Calculated properties

| Compound | Space group | Case | Functional | Remark | Result |
|---|---|---|---|---|---|
| V_C near SiO2/4H-SiC on the polar (0001) and (000-1) faces | - | in 4H-SiC at a depth of 6.4 Å from its Si-face (0001) interface with SiO2 (no. 1), 4 Si in the site's first shell | HSE06 hybrid DFT | one site in one model; this method missed its lab check | +2/+1 trap level above the valence band edge of 4H-SiC 1.55 eV; +2/+1 transition level below the CBM of 4H-SiC 1.59 eV; +2/+1 CTL referenced to the VBM of amorphous SiO2 3.63 eV; energy from the +2/+1 transition level up to the amorphous SiO2 CBM 3.84 eV; +1/0 trap level above the valence band edge of 4H-SiC 1.62 eV; +1/0 transition level below the CBM of 4H-SiC 1.52 eV |
| an O vacancy near the interface of amorphous SiO2 on amorphous InGaZnO4 (model 2) | - | 4.2 Å into the amorphous InGaZnO4 from interface 1, at a site bonded to 3 Ga | r2SCAN meta-GGA | one site in one model; a metastable level in HSE06; the glass itself may hold the carrier; the same calculation in HSE06 missed its lab check | +1/0 CTL referenced to the VBM of amorphous InGaZnO4 1.25 eV |
| 1L-MoS2 after S → 2 O exchange at 0.7 S sites per nm² | - | 1.40 nm² supercell | rev-vdW-DF2//r2SCAN+rVV10 | - | vacuum-level shift ΔE_vac from the unmodified surface, with the slab-interior potential as reference 0.34 eV |
| interstitial hydrogen in amorphous gallium zinc oxide (Ga:Zn = 1:2) | - | independent structural model 1 with 156 atoms | HSE06 hybrid DFT | a learned potential made the glass; the activation energy is too high, to judge by measurements | activation energy for long-range migration out of the deepest trap site, charge +1 1.24 eV |
| pristine copper (111) substrate | - | surface Cu atom (bonded to 9 Cu, and to Si of the adsorbate; level with the adsorbate-free surface's top heavy atom; one of 2 alike) beside reacted SiH2I2 (split into H2ISi (on Cu) and I (on Cu)), θ = 1.14 nm⁻² | PBEsol ΔSCF on r2SCAN+rVV10 geometries | its lab check passed, but had no case like this; other products may be lower | Cu 2p3/2 binding energy (referenced to the Fermi level, calibrated to one measured line) 932.81 eV; ΔE_B(Cu 2p3/2) relative to the substrate line 0.00 eV |
| gas-phase dissociation GeH(OMe)2⁺ → GeH(OMe)⁺ + OCH3 | - | - | ωB97M-V//ωB97X-D3(BJ) | not checked against measurements | E_diss at 0 K 3.77 eV |
| Ca/Nb co-substituted HfO2 (monoclinic, P21/c) with cation fractions of 3.12% and 6.25%, respectively | - | stress-free, Hf29Nb2CaO64 SQS supercell, one configuration | r2SCAN+rVV10 | not checked against measurements | pseudocubic short-axis length 5.088 Å; second-longest pseudocubic lattice parameter 5.186 Å; longest pseudocubic lattice constant 5.257 Å |
| amorphous mixed oxide of indium, gallium and zinc in the atomic proportions 3:1:1 | - | O atom (bonded to 1 In, 1 Ga and 1 Zn; to 2 In, 1 Ga and 1 Zn without the defect; 2.15 Å from the defect) at an O vacancy (charge +2; the missing O was bonded to 2 In, 1 Ga and 1 Zn; nearest metals Zn at 2.1 Å, In at 2.5 Å, In at 2.5 Å, Ga at 2.7 Å and In at 3.5 Å) | HSE06 on r2SCAN geometries | such values missed their lab check; a learned potential made the glass; includes a lasting rearrangement of the glass | nuclear quadrupole coupling constant C_Q of ¹⁷O 5.00 MHz |
| ZrO2 in the polar orthorhombic Pca2_1 phase | - | (001) film, equibiaxial strain -1%, lowest known unconstrained path from this search for polarization switching in 32 f.u. | HSE06 on r2SCAN+rVV10 geometries | not checked against measurements | ferroelectric switching energy barrier 34.8 meV per formula unit |
| C6H6 adsorbed on Al-terminated γ-TiAl(110) | - | - | optB88-vdW//rev-vdW-DF2 | the same calculation in rev-vdW-DF2 missed its lab check on binding energies | harmonic free energy of adsorption at 10 Pa and 200 °C 0.53 eV; harmonic free energy of adsorption at 10 Pa and 300 °C 0.75 eV; harmonic free energy of adsorption at 10 Pa and 400 °C 0.96 eV |
| cubic diamond (C) | - | Li interstitial defect, charge state +1 | HSE06 hybrid DFT | from a small supercell, whose images affect the defect strongly | shortest Li–C distance around Li (×4) 1.62 Å; Li–C bond-stretching stiffness for each of the 4 C atoms closest to Li 16.8 eV/Å²; 5th to 10th shortest Li–C interatomic distance 1.82 Å; bond-stretching force constant k between Li and its 5th through 10th closest C atoms 7.0 eV/Å² |
| methylated a-SiO2 representing SiOCH, with surface densities of 2.8 nm⁻² for Si-CH3 and 1.4 nm⁻² for OH | - | reaction O-H* + PH3 → O-PH2* + H2, 1.45 nm² supercell, gas pressure 10 Pa | transition-state theory on optB88-vdW//r2SCAN+rVV10 | r2SCAN+rVV10 missed its lab check on sticking probabilities; one patch of a glass that a learned potential made; the slab may have a lower form | common logarithm of the net per-site reaction rate in s⁻¹ at 150 °C, competition from other reactions ignored -27.4; common logarithm of the net per-site reaction rate in s⁻¹ at 250 °C, competition from other reactions ignored -22.0; common logarithm of the net per-site reaction rate in s⁻¹ at 350 °C, competition from other reactions ignored -18.3; common logarithm of the net per-site reaction rate in s⁻¹ at 450 °C, competition from other reactions ignored -15.6 |
| am-InGaZnO4 with a surface OH concentration of 6.9 per nm² | - | Cl atom (bonded to Si; Cl-Si 2.15 Å) of intact adsorbed SiHCl3, θ = 0.86 nm⁻² | PBEsol ΔSCF on r2SCAN+rVV10 geometries | its lab check passed, but had no case like this; one small patch, and a learned potential made the glass; the surface is metastable, as it has a lower form; at best metastable, as a reacted form is lower; a bond of the surface opens | BE(Cl 2p3/2) relative to E_vac of the surface prior to adsorption (single-line experimental calibration) 203.48 eV |
| solid Al(NMe3)H3 | - | molecular solid, space group R3m, 1 formula unit in the primitive cell, assumed isostructural with the gallium analog | r2SCAN+rVV10//rev-vdW-DF2 | the same calculation in rev-vdW-DF2 missed its lab check on differences between like compounds; the crystal has an imaginary mode | static sublimation energy without vibrational contributions 71.4 kJ mol⁻¹; Δ_subH at 298 K 67.5 kJ mol⁻¹ |
| CdF2(111) surface | - | reaction Cd* + 2 F* + Hhfac(g) → Cd vacancy + CdF(hfac)(g) + HF(g) at a top Cd atom (originally bonded to 7 F), 1.50 nm² supercell | rev-vdW-DF2//r2SCAN+rVV10 | r2SCAN+rVV10 missed its lab check on which materials etch | total reaction energy per atom removed 3.48 eV |
| YPdTl | P-62m | r²SCAN geometry | r2SCAN + Boltzmann transport with a constant mean free path | this method missed its lab check; the bands' parts of the mean Hall coefficient nearly cancel, so unequal scattering could change even its sign; so anisotropic that a polycrystal's value can lie far from the mean | apparent carrier concentration from the magnitude of the mean Hall coefficient at 295 K 3.39 ×10²² cm⁻³; ratio of Hall mobility to mean free path (in nm) at 295 K 1.01 cm2/V·s |
| antifluorite Ir2P | - | r²SCAN geometry | r2SCAN + SOC + Boltzmann transport with a constant mean free path | not checked against measurements; the lattice has imaginary phonons at 295 K in one or more functionals | orbital contribution to the transverse MR ratio (3-axis avg., B·λ = 100 T·nm) 0.31 %; orbital contribution to the transverse MR ratio (3-axis avg., B·λ = 1000 T·nm) 14 %; longitudinal orbital MR (three-axis average, field × mean free path = 100 T nm) 0.050 %; longitudinal orbital MR (three-axis average, field × mean free path = 1000 T nm) 2.1 % |
| wurtzite-type Al0.75Sc0.25N containing O at 6.25% of anion sites and charge-balancing cation vacancies at 2.08% of cation sites | - | (0001) film, in-plane biaxial strain +1%, a single quasi-random Al35Sc12N45O3 configuration | DFT-LDA | not checked against measurements | longitudinal acoustic velocity along c (open circuit) 8.88 km s⁻¹ |
| selenium–platinum neutral-atom pair in isolation | - | lowest-energy state found, zero impact parameter, as a function of c.m. collision energy | scalar-relativistic PBE0 | not checked against measurements | closest-approach distance at 300 eV 0.927 Å; closest-approach distance at 1000 eV 0.686 Å; closest-approach distance at 3000 eV 0.507 Å |
| interstitial H in amorphous Ga-Zn oxide (Ga:Zn = 1:5) | - | 150-atom sample no. 1 | DD-PBE0 + transition-state theory with r2SCAN prefactors | a learned potential made the glass; the activation energy is too high, to judge by measurements | E_a from an Arrhenius fit of the defect diffusivity over 100–400 °C, charge state +1 1.43 eV; Arrhenius pre-exponential of the diffusivity as log10(D_0 in cm²/s), q = +1, T = 100–400 °C -0.7 |
| amorphous Ga2O3 | - | Ga atom (bonded to 5 O; 3.72 Å from the defect) at interstitial H (charge -1; as a hydroxyl; nearest metals Ga at 2.4 Å, Ga at 2.6 Å, Ga at 2.7 Å, Ga at 2.8 Å and Ga at 2.9 Å) | HSE06 on r2SCAN geometries | such values missed their lab check; a learned potential made the glass; metals trap two of the electrons, and in HSE06 such forms are almost never as stable as charge +1; includes a lasting rearrangement of the glass | ⁷¹Ga QCC (C_Q) 9.2 MHz |
| interstitial O2 molecule in 2:1:3 amorphous In-Ga-Zn oxide (ratio In:Ga:Zn) | - | site by a void, relaxed structure for q = 0: triplet O2, r(O–Zn) = 2.19 Å at one end, no O–metal bond at the other | HISS | a learned potential made the glass; not checked against measurements, and a related check on crystals missed; one site in one model | (0/-2) level's depth below the conduction band minimum 1.17 eV; (0/-1) level's depth below the conduction band minimum 1.41 eV; (-1/-2) level's depth below the conduction band minimum 0.94 eV |
| dissociation of adsorbed AlClI2 into adsorbed AlClI and I on the Al/Ir-terminated IrAl(110) surface | - | - | optB88-vdW//rev-vdW-DF2 | this method puts whole depositions too far uphill | energy of reaction with all species adsorbed separately 0.04 eV |
| Ag(111)–Ir(111) junction of two fcc metals | - | layers listed bottom to top, 12:13 commensurate supercell, up to 1.3% strain, close-packed directions misaligned by 16° between successive crystals | RPBE | the same calculation in r2SCAN missed its lab check; an idealized interface | W_adh, Ir on Ag 1.74 J/m² |
| a-InGaO (In:Ga = 1:1) | - | O atom (bonded to 2 In and 1 Ga; 3.29 Å from the defect) at an O vacancy holding two H (charge +2; as one H on metal and a hydroxyl; the missing O was bonded to 2 In and 1 Ga; nearest metals Ga at 1.9 Å, In at 2.3 Å, In at 2.3 Å, Ga at 3.6 Å and In at 3.7 Å) | r2SCAN meta-GGA | not checked against measurements; a learned potential made the glass; without the cell's charged background, about 0.2 eV higher per unit of positive charge; with the core hole its sign may differ | initial-state O 1s core-level binding energy shift relative to the O average in the defect-free film 0.12 eV; initial-state O 1s core-level binding energy shift relative to the same atom in the defect-free structure 0.01 eV |
| gaseous CaH2 | - | name: calcium dihydride | PBE0-D3(BJ)//ωB97X-D3(BJ) | not checked against measurements | ionisation energy (vertical) 7.77 eV; adiabatic ionization potential with rearrangement of the cation 5.89 eV; E(neutral) − E(anion) with both at the neutral equilibrium geometry 0.31 eV; adiabatic electron affinity EA_ad 0.73 eV; anion vertical detachment energy 0.83 eV |
| reaction NH3* + Cl* → NH2* + HCl* on Ni-terminated δ-Ni2Si(100) (axes b < a < c) | - | - | harmonic transition-state theory on rev-vdW-DF2 | this method missed its lab check on barriers | log10 of the forward rate constant in site⁻¹ s⁻¹ at 200 °C and unit coverages -1.3; log10 of the forward rate constant in site⁻¹ s⁻¹ at 300 °C and unit coverages 1.0; log10 of the forward rate constant in site⁻¹ s⁻¹ at 400 °C and unit coverages 2.6; 300 °C reverse rate constant per site at unit coverages, log10(k/s⁻¹) 10.8 |
| W_6 adsorbed on NH-for-N substituted TiN(111) (the next N layer fully replaced by NH) | - | lowest-energy structure found, unreacted with the surface | RPBE | the same calculation in r2SCAN+rVV10 missed its lab check; a larger cell may hold a lower, longer shape; rests on an intact structure that is metastable against reacting with the surface; an idealized termination | binding energy per atom relative to isolated adatoms (positive = bound) 1.22 eV; adatom detachment energy (one atom, final state an isolated adatom) 2.13 eV; formation energy per atom relative to the bulk metal 2.70 eV; energy released per atom on forming the adsorbed cluster from free gas-phase atoms (positive if exothermic) 4.96 eV; energy required to break up into separate 4- and 2-atom clusters on the surface 2.03 eV; energy required to break up into separate 3- and 3-atom clusters on the surface 3.04 eV |
| gaseous MoO2(OMe) | - | name: methoxodioxomolybdenum | ωB97M-V//ωB97X-D3(BJ) | - | contribution of molybdenum 4d atomic orbitals to the molecular orbital holding the excess electron in the relaxed anion 62 %; contribution of molybdenum 5s atomic orbitals to the molecular orbital holding the excess electron in the relaxed anion 26 %; contribution of oxygen 2p atomic orbitals to the molecular orbital holding the excess electron in the relaxed anion 10 %; √⟨r²⟩ of the excess-electron orbital at the anion's equilibrium structure 1.6 Å |
| the reaction CHC(CF3)O* → CC(CF3)O* + H* on Rh(111) | - | - | RPBE//rev-vdW-DF2 | - | energy barrier for the surface reaction from the adsorbed initial state 0.57 eV |
| atomic Si adsorbed on Si/Ti-terminated C54-TiSi2(131) (axes a < b < c) | - | - | rev-vdW-DF2 | - | shortest silicon-silicon bond from adsorbate to surface 2.40 Å; d_min(Si–Ti), adsorbate Si to surface Ti 2.80 Å |
| tailed-C7 adsorbed on Ir(211) | - | tailed-C7: a ring of six bare carbon atoms with a seventh on it | rev-vdW-DF2 | this method missed its lab check | E_f (vs. CH4(g), H2(g)) 11.51 eV |